Computed values

| Crystal | Space group | Case | Functional | Result |
|---|---|---|---|---|
| BaMn2As2(001) slab | I4/mmm | slab: large | r2SCAN | meta-GGA (r2SCAN) adsorption energy for *N 1.14 eV |
| Ca2AlF7 | Pnma | - | a calculation of Ce³⁺'s light (r2SCAN+U ΔSCF and a learned potential's force constants) | Ce³⁺ emission bandwidth at 300 K (each of the two bands) 162 meV |
| BaSrZrNbO6 | F-43m | - | r2SCAN+rVV10 | ΔE_f -3.38 eV atom⁻¹ |
| Mg3HfCu8 | P3m1 | - | r2SCAN | average vacancy-set energy 1.15 eV |